a-In–Ga–Zn–O with cation ratio In:Ga:Zn = 4:2:3, O vacancy (charge +1; the missing O was bonded to 1 In, 1 Ga and 1 Zn; nearest metals Ga at 1.9 Å, Zn at 2.4 Å, In at 2.5 Å, Zn at 2.9 Å and In at 3.5 Å) by HSE06 (remark: not checked against measurements; a learned potential made the glass; it may ionize in a larger cell) → energy relative to the mean of the two neighbouring charge states (positive if this form is never stable) 0.11 eV
a-In–Ga–Zn–O with cation ratio In:Ga:Zn = 1:4:1, O vacancy (charge +1; the missing O was bonded to 3 Ga; nearest metals Ga at 1.6 Å, Ga at 1.8 Å, Ga at 2.4 Å, Ga at 3.6 Å and Ga at 3.7 Å) by HSE06 (remark: not checked against measurements; a learned potential made the glass) → energy relative to the mean of the two neighbouring charge states (positive if this form is never stable) 0.88 eV
a-In–Ga–Zn–O with cation ratio In:Ga:Zn = 3:1:1, O vacancy (charge +1; the missing O was bonded to 3 In; nearest metals In at 2.1 Å, In at 2.1 Å, In at 2.1 Å, Ga at 3.5 Å and In at 3.8 Å) by HSE06 (remark: not checked against measurements; a learned potential made the glass) → energy relative to the mean of the two neighbouring charge states (positive if this form is never stable) 1.11 eV
a-In–Ga–Zn–O with cation ratio In:Ga:Zn = 2:3:1, O vacancy holding one H (charge 0; as H on metal; the missing O was bonded to 2 In, 1 Ga and 1 Zn; nearest metals In at 1.9 Å, In at 2.0 Å, In at 2.6 Å, In at 2.8 Å and Ga at 3.4 Å) by HSE06 (remark: not checked against measurements; a learned potential made the glass) → energy relative to the mean of the two neighbouring charge states (positive if this form is never stable) 1.42 eV
InGaZnO4 (amorphous), O vacancy (charge +1; the missing O was bonded to 1 In, 1 Ga and 2 Zn; nearest metals Ga at 1.9 Å, Zn at 2.0 Å, In at 2.5 Å, Zn at 2.6 Å and Zn at 3.3 Å) by HSE06 (remark: not checked against measurements; a learned potential made the glass; it may ionize in a larger cell) → energy relative to the mean of the two neighbouring charge states (positive if this form is never stable) 1.05 eV
amorphous In-Ga-Zn oxide (In:Ga:Zn = 1:3:6), O vacancy (charge +1; the missing O was bonded to 1 In, 2 Ga and 1 Zn; nearest metals Ga at 1.7 Å, Zn at 2.2 Å, In at 2.6 Å, Ga at 2.8 Å and Ga at 3.1 Å) by HSE06 (remark: not checked against measurements; a learned potential made the glass) → energy relative to the mean of the two neighbouring charge states (positive if this form is never stable) 0.67 eV
a-In–Ga–Zn–O with cation ratio In:Ga:Zn = 2:1:3, O vacancy (charge +1; the missing O was bonded to 1 In and 2 Zn; nearest metals Zn at 1.6 Å, In at 2.0 Å, Zn at 2.5 Å, Zn at 3.3 Å and Zn at 3.4 Å) by HSE06 (remark: not checked against measurements; a learned potential made the glass; the structure isn't a minimum in HSE06; it may ionize in a larger cell) → energy relative to the mean of the two neighbouring charge states (positive if this form is never stable) 0.90 eV
amorphous InGaO_x (In/Ga = 1/1), O vacancy (charge +1; the missing O was bonded to 3 In and 1 Ga; nearest metals Ga at 2.1 Å, In at 2.1 Å, In at 2.3 Å, In at 2.5 Å and Ga at 3.3 Å) by HSE06 (remark: not checked against measurements; a learned potential made the glass) → energy relative to the mean of the two neighbouring charge states (positive if this form is never stable) 1.04 eV
a-In–Ga–Zn–O with cation ratio In:Ga:Zn = 3:1:2, O vacancy (charge +1; the missing O was bonded to 3 In; nearest metals In at 2.1 Å, In at 2.3 Å, In at 3.0 Å, Zn at 3.4 Å and Zn at 3.4 Å) by HSE06 (remark: not checked against measurements; a learned potential made the glass; it may ionize in a larger cell) → energy relative to the mean of the two neighbouring charge states (positive if this form is never stable) 0.73 eV
a-In–Ga–Zn–O with cation ratio In:Ga:Zn = 1:1:4, O vacancy (charge +1; the missing O was bonded to 2 Ga and 1 Zn; nearest metals Ga at 1.6 Å, Zn at 1.8 Å, Ga at 2.0 Å, Ga at 3.3 Å and Ga at 3.4 Å) by HSE06 (remark: not checked against measurements; a learned potential made the glass; it may ionize in a larger cell) → energy relative to the mean of the two neighbouring charge states (positive if this form is never stable) 0.92 eV
a-In–Ga–Zn–O with cation ratio In:Ga:Zn = 1:3:2, O vacancy (charge +1; the missing O was bonded to 1 In and 2 Zn; nearest metals In at 2.0 Å, Zn at 2.0 Å, Zn at 2.5 Å, In at 3.4 Å and In at 3.4 Å) by HSE06 (remark: not checked against measurements; a learned potential made the glass) → energy relative to the mean of the two neighbouring charge states (positive if this form is never stable) 0.54 eV
amorphous InZnO_x (In/Zn = 1/5), O vacancy (charge +1; the missing O was bonded to 3 In; nearest metals In at 1.9 Å, In at 2.2 Å, In at 2.9 Å, Zn at 3.1 Å and Zn at 3.2 Å) by HSE06 (remark: not checked against measurements; a learned potential made the glass; it may ionize in a larger cell) → energy relative to the mean of the two neighbouring charge states (positive if this form is never stable) 0.50 eV